Calculated properties

With DFT (r2SCAN), we obtain for Ti diffusion along the bcc W Σ5[001](210) STGB (remark: this method missed its lab check; may depend on the cell's width) an activation energy for migration of the Ti–vacancy pair on W sites along [001] of 2.77 eV and a migration activation energy E_m of interstitial(cy) Ti parallel to [1-20] of 2.48 eV.